Computed values

monoclinic Ti<sub>2</sub>HfSiO<sub>8</sub> [No. 6] by r²SCAN -> d<sub>min</sub>(Si–first shell) 1.747 Å, distance from silicon to the furthest atom in its first coordination sphere 1.894 Å